Computed values

With LDA, we obtain for V3Cu in Cmmm, no. 65 (remark: without LO-TO splitting) a highest Γ-point phonon frequency of 283 1/cm.

With r²SCAN, we obtain for Fe2CuAl3 in P4/mmm, no. 123 (uniaxial [110] strain of +1.5%, laterally clamped) (remark: doubtful: the cells may be in different spin or electronic states, so their differences needn't come from the stated change; without LO-TO splitting) a highest Γ-point phonon frequency of 371 1/cm.

Calculations on LaAg2Al2 in I4/mmm, no. 139 (+3% strain applied along the [110] axis) with MACE-MPA-0 (machine-learned potential) (remark: without LO-TO splitting) yield a highest Γ-point phonon frequency of 302 1/cm.

With PET-OMAD-S (machine-learned potential), we obtain for CdAl4P4Te in R3m, no. 160 (remark: without LO-TO splitting) a highest Γ-point phonon frequency of 439 1/cm.

With MACE-MPA-0 (machine-learned potential), we obtain for PbSiO3 in Pm-3m, no. 221 (remark: without LO-TO splitting) a highest Γ-point phonon frequency of 489 1/cm.

Calculations on Mg2RuGa3 in R-3m with r²SCAN (remark: without LO-TO splitting) yield a highest Γ-point phonon frequency of 314 1/cm.

Calculations on CdPtSn in F-43m, no. 216 with GGA-PBEsol (remark: without LO-TO splitting) yield a highest Γ-point phonon frequency of 143 1/cm.

With GGA-PBEsol, we obtain for BaCa4Cd in P4/mmm, no. 123 (+3% biaxial (001) strain at constant perpendicular cell length) (remark: without LO-TO splitting) a highest Γ-point phonon frequency of 167 1/cm.